Computed values

When MgNiF5 (space group C2/c) is calculated with r2SCAN+U, the magnitude of the Ni quadrupole coupling constant is 45.9 MHz and the position of the highest-frequency peak in the nickel NQR spectrum is 23.2 MHz. We ran r²SCAN on Sc2Mg2Ag2CdTl (space group P-4m2) and found that its magnitude of the Mg quadrupole coupling constant is 0.876 MHz and its position of the highest-frequency peak in the magnesium NQR spectrum is 0.234 MHz. We ran r²SCAN on CrGaSe3 (space group Pnma) and found that its magnitude of the Cr quadrupole coupling constant is 3.62 MHz and its position of the highest-frequency peak in the chromium NQR spectrum is 1.90 MHz. When GaZn11Zr (space group C2/m) is calculated with r²SCAN, the magnitude of the Ga quadrupole coupling constant is 7.22 MHz and the position of the highest-frequency peak in the gallium NQR spectrum is 3.63 MHz. When Cs2LiInP2 (space group Ibam) is calculated with r2SCAN+rVV10, the magnitude of the Li quadrupole coupling constant is 0.100 MHz, the position of the highest-frequency peak in the lithium NQR spectrum is 0.053 MHz, the indium electric field gradient (Vzz) is -1.77 ×10²¹ V/m², the (Vxx − Vyy)/Vzz at the In site is 0.11, the magnitude of the In quadrupole coupling constant is 33.1 MHz and the position of the highest-frequency peak in the indium NQR spectrum is 5.51 MHz. We ran r2SCAN+U on CaMn2PuO6 (space group Cm) and found that its magnitude of the Mn quadrupole coupling constant is 4.88 MHz and its position of the highest-frequency peak in the manganese NQR spectrum is 1.39 MHz. When CrBr2F2 (space group Cmmm) is calculated with r2SCAN+U+rVV10, the magnitude of the Br quadrupole coupling constant is 339 MHz, the position of the highest-frequency peak in the bromine NQR spectrum is 190 MHz, the fluorine electric field gradient (Vzz) is -9.11 ×10²¹ V/m² and the (Vxx − Vyy)/Vzz at the F site is 0.64. When CoTiS3O12 (space group Cc) is calculated with r2SCAN+U, the magnitude of the Ti quadrupole coupling constant is 4.49 MHz and the position of the highest-frequency peak in the titanium NQR spectrum is 0.954 MHz. We ran r²SCAN on ScKHBP2O9 (space group P-1) and found that its magnitude of the Sc quadrupole coupling constant is 7.85 MHz, its position of the highest-frequency peak in the scandium NQR spectrum is 1.67 MHz, its hydrogen electric field gradient (Vzz) is 4.05 ×10²¹ V/m², its (Vxx − Vyy)/Vzz at the H site is 0.11, its magnitude of the H quadrupole coupling constant is 0.280 MHz and its position of the highest-frequency peak in the hydrogen NQR spectrum is 0.218 MHz. We ran r²SCAN on InPd2La2 (space group Cmmm) and found that its magnitude of the Pd quadrupole coupling constant is 248 MHz, its position of the highest-frequency peak in the palladium NQR spectrum is 66.5 MHz, its indium electric field gradient (Vzz) is -12.1 ×10²¹ V/m², its (Vxx − Vyy)/Vzz at the In site is 0.40, its magnitude of the In quadrupole coupling constant is 226 MHz and its position of the highest-frequency peak in the indium NQR spectrum is 37.2 MHz. When Au2ZrSc2 (space group P4/mbm) is calculated with r²SCAN, the magnitude of the Zr quadrupole coupling constant is 26.4 MHz and the position of the highest-frequency peak in the zirconium NQR spectrum is 7.93 MHz. We ran r2SCAN+U on Pu3MgK2O12 (space group P-1) and found that its magnitude of the Mg quadrupole coupling constant is 2.62 MHz and its position of the highest-frequency peak in the magnesium NQR spectrum is 0.704 MHz. We ran r2SCAN+rVV10 on LiH2Cl (space group Amm2) and found that its magnitude of the H quadrupole coupling constant is 0.215 MHz, its position of the highest-frequency peak in the hydrogen NQR spectrum is 0.164 MHz, its chlorine electric field gradient (Vzz) is -3.29 ×10²¹ V/m², its (Vxx − Vyy)/Vzz at the Cl site is 0.15, its magnitude of the Cl quadrupole coupling constant is 6.50 MHz and its position of the highest-frequency peak in the chlorine NQR spectrum is 3.26 MHz. We ran r²SCAN on Ba(IO3)2·H2O (space group C2/c) and found that its magnitude of the H quadrupole coupling constant is 0.256 MHz, its position of the highest-frequency peak in the hydrogen NQR spectrum is 0.200 MHz, its iodine electric field gradient (Vzz) is -53.8 ×10²¹ V/m², its (Vxx − Vyy)/Vzz at the I site is 0.08, its magnitude of the I quadrupole coupling constant is 895 MHz and its position of the highest-frequency peak in the iodine NQR spectrum is 268 MHz. We ran r²SCAN on BaRuGa2Al (space group P4/mmm) and found that its magnitude of the Ru quadrupole coupling constant is 4.58 MHz, its position of the highest-frequency peak in the ruthenium NQR spectrum is 1.38 MHz, its gallium electric field gradient (Vzz) is -19.9 ×10²¹ V/m², its (Vxx − Vyy)/Vzz at the Ga site is 0.10, its magnitude of the Ga quadrupole coupling constant is 82.2 MHz and its position of the highest-frequency peak in the gallium NQR spectrum is 41.2 MHz. We ran r²SCAN on Be2SrAsP (space group I4mm) and found that its magnitude of the Be quadrupole coupling constant is 0.030 MHz, its position of the highest-frequency peak in the beryllium NQR spectrum is 0.015 MHz, its arsenic electric field gradient (Vzz) is 0.71 ×10²¹ V/m², its (Vxx − Vyy)/Vzz at the As site is 0.00, its magnitude of the As quadrupole coupling constant is 5.31 MHz and its position of the highest-frequency peak in the arsenic NQR spectrum is 2.65 MHz.